Computed values

compound  symmetry  case  theory  remark  result
MgZnO2 (Pmc21) with F on 6.25% of the O sites (2.6×10²¹ cm⁻³)  -  ordered alloy, periodic array of neutral dopants, site beside 2 Mg and 2 Zn, at the undoped r2SCAN lattice, site symmetry m, no spin-orbit coupling  LAK on r²SCAN geometries  not checked against measurements; another form is close in energy, and other methods may prefer it  Fermi level above the conduction band edge (undoped host with as many electrons in jellium) 1.561 eV
N1 Ta1  P$\bar{6}$2m  bromine interstitial, minimum-energy configuration, Br_N plus kicked-out N, Br coordination 5 Ta + 4 N, off-lattice host N  r2SCAN meta-GGA  -  shortest Br-Ta distance 2.28 Å; shortest Br-N distance 2.55 Å; distance of Br from the nearest ideal N site (a vacated one) 0.29 Å
non-crystalline Al$_2$O$_3$ with F, in reconstructed form  -  recoil ejection of AlF2 from the surface, AlF$_2$ with its shared ligands kicked outward normal to the surface, its Al bonded to 4 surface O atoms and its F atoms making 2 bonds to surface Al, Al 2.99 Å under the uppermost atom, 1.11 nm², 0 K  r²SCAN molecular dynamics  not checked against measurements; a learned potential made the glass; the threshold for a recoil of one of its atoms alone could be quite different  threshold recoil energy 22.0 eV; ratio of the threshold recoil energy to the frozen-atom removal energy 1.68
Mo(110), with half a layer of O in threefold hollows (2×1)  -  one impact of a neutral 25 eV Ar atom, incident along the normal, aimed at a point 0.1 Å from the highest atom, which is O, on a line that passes 0.10 Å from O 1.1 Å above the top and 1.65 Å from Mo at the top, slab at 0 K, at the moment of the greatest force on the projectile  RPBE on r²SCAN geometries  not checked against measurements; one trajectory, not a mean  potential energy (relative to the slab at rest and the projectile far away) 12.01 eV